At the PBEsol on HSE06 geometries level, Au_i in 4H-silicon carbide (4H polytype, charge +2, spin 1/2, about Cs symmetry, nucleus: Si with 4 C at 1.84 to 1.89 Å, 1.84 Å from the atom with the most spin, mean of 2 alike) (remark: the isotropic part lacks core polarization) shows a ²⁹Si a_iso of 14.1 MHz and an anisotropic ²⁹Si hyperfine constant b (A∥ = a + 2b) of 0.32 MHz.